| Formula | Space group | Method | Remark | E_f [eV per atom] |
|---|---|---|---|---|
| AlGa2N3Zr6 | C2/m, monoclinic | MACE-MPA-0 (machine-learned potential) | - | -1.11 |
| AlCuLaSi2 | I4mm, tetragonal | rVV10 | - | -0.39 |
| Ba2SrPbS4 | P2/m | PET-MAD-S 1.6 (machine-learned potential) | - | -2.03 |
| Ag2HgSiTe4 | I-42m, tetragonal | WC | doubtful: it includes the strain energy of another functional's geometry | -0.03 |
| As2NSr4 | I4/mmm, tetragonal | r2SCAN+SOC | - | -1.11 |
| CdLa2Si | Pmmm, orthorhombic | HSE06 | - | -0.51 |
| Hf2S3SnTe3 | P3m1, trigonal | r2SCAN+rVV10 | - | -1.02 |
| AsHHgSr | P3m1, trigonal | r2SCAN | - | -0.60 |
| Ga3VZn3 | R-3m, rhombohedral | WC | doubtful: it includes the strain energy of another functional's geometry | -0.12 |
| CSnYZr | P-6m2, hexagonal | r2SCAN+SOC | - | -0.81 |
| F6KTlZn2 | Fm-3m, cubic | TM | - | -2.42 |
| La2Pd3RhTi4 | Amm2, orthorhombic | PET-MAD-S 1.6 (machine-learned potential) | doubtful: it relaxed to a cell whose proportions differ from the given one's by over 8% | -0.51 |